Calculated properties

r²SCAN+rVV10 gives the (11-20) surface of ZrTiC2 (R-3m) (4.8 Å film) (remark: doubtful: it includes the strain energy of another functional's geometry) a specific surface energy of 3.84 J m-2.
r²SCAN+D3(BJ) gives the (11-20) surface of MgSc2O (R3m) (4.8 Å film) a specific surface energy of 1.43 J m-2.